First-principles data

Crystal & Symmetry & Functional & Calculated band gap [eV] \\
\hline
CaFAt & P4/nmm & GGA-PBEsol & 2.89 \\